First-principles data

the (001) Ti$_3$N$_2$S surface in No. 129 was studied in r2SCAN meta-GGA, where its surface energy equals 0.13 J m⁻².
Within DFT (PBE), the (001) surface of LaIr2Sn2 in P4/nmm is found to have a surface energy of 1.18 J m⁻².
Within r2SCAN+rVV10, the (0001) CsZr$_4$N$_5$ surface in No. 166 (alternative termination) is found to have a surface energy of 1.31 J m⁻².
Within r2SCAN+rVV10, the (110) YSbS surface in No. 139 (alternative termination) is found to have a surface energy of 0.66 J m⁻².
the (001) TiPt$_2$H surface in No. 119 (alternative termination) was studied in r2SCAN meta-GGA, where its surface energy equals 0.83 J m⁻².
the (201) LiLa$_2$Rh$_2$ surface in No. 127 was studied in r2SCAN meta-GGA, where its surface energy equals 0.77 J m⁻².
The (103) surface of Y2BiO2 in I4/mmm was studied in r2SCAN+rVV10, where its surface energy equals 1.00 J m⁻².
the (211) V$_3$AlH surface in No. 221 was studied in r2SCAN+rVV10, where its surface energy equals 2.79 J m⁻².
The (0001) surface of Hf4NS in P-6m2 (another cut) was studied in r2SCAN meta-GGA, where its surface energy equals 1.44 J m⁻².
Within DFT (PBE), the (201) Cs$_3$Cu$_4$Se$_4$ surface in No. 12 is found to have a surface energy of 0.15 J m⁻².
Within r2SCAN+rVV10, the (101̄1) facet of lead cadmium iodide (PbCdI₃) in No. 162 (remark: perhaps lowered by a distortion) is found to have a surface energy of 0.12 J m⁻².
the (101) Hf$_3$Be$_4$H surface in No. 44 was studied in r2SCAN meta-GGA, where its surface energy equals 2.37 J m⁻².
the (001) LaTiGe surface in No. 139 was studied in r2SCAN+rVV10, where its surface energy equals 0.67 J m⁻².
Within r2SCAN+rVV10, the (0001) ZrSi$_2$N$_4$ surface in No. 164 is found to have a surface energy of 0.24 J m⁻².
Within r2SCAN meta-GGA, the (10$\bar{1}$4) CoRhO$_3$ surface in No. 148 (non-spin-polarized) is found to have a surface energy of 2.18 J m⁻².
the (10$\bar{1}$1) La$_2$ON surface in No. 166 was studied in r2SCAN meta-GGA, where its surface energy equals 1.11 J m⁻².
Within DFT (PBE), the (001) surface of Cs2Ba8Pt3Au7 in Amm2 is found to have a surface energy of 0.04 J m⁻².
Within r2SCAN meta-GGA, the (10$\bar{1}$2) Zr$_5$CuSn$_3$ surface in No. 193 is found to have a surface energy of 1.63 J m⁻².
A (100)-oriented surface of demicheleite-(Cl) (bismuth sulfide chloride) in No. 62 was studied in r2SCAN+rVV10, where its surface energy equals 0.24 J m⁻².
Within DFT (PBE), the (001) LiCaHf$_2$Sn$_2$ surface in No. 115 is found to have a surface energy of 0.57 J m⁻².
Within r2SCAN meta-GGA, the (311) surface of Ba2YNbO6 in Fm-3m is found to have a surface energy of 1.34 J m⁻².
Within r2SCAN+rVV10, the (10$\bar{1}$1) MgSnCl$_6$ surface in No. 148 is found to have a surface energy of 0.30 J m⁻².
Within r2SCAN meta-GGA, the (101) DyIrSi surface in No. 62 is found to have a surface energy of 1.33 J m⁻².
The (100) surface of Dy2S3 in Pnma was studied in r2SCAN meta-GGA, where its surface energy equals 0.69 J m⁻².